First-principles data

revPBE+D3 predicts that Heusler Ru₂MnGa has a formation energy from the elements of -0.30 eV atom⁻¹. rVV10 predicts that wurtzite BeO (P63mc) has a longitudinal elastic wave velocity of 11.9 km/s, a vT of 7.28 km/s and a Debye temperature (ΘD) of 1245 K. In experiments on BeO (P63mc), the longitudinal speed of sound is 11.5 km/s (density 2.84 g/cm3, not fully dense), the transverse speed of sound is 7.345 km/s (bromellite, polycrystal, 298 K, ultrasonic interferometry) and the Debye temperature is 1173 K (approximate).